DFT results

Li4Ag4S3O (space group Imm2)
functional: revPBE+D3(BJ)
remark: doubtful: it includes the strain energy of another functional's geometry
formation energy from the elements: -0.70 eV atom⁻¹

Ta2NbCN2 (space group Amm2)
functional: BLYP
remark: doubtful: it includes the strain energy of another functional's geometry
formation energy from the elements: -0.98 eV atom⁻¹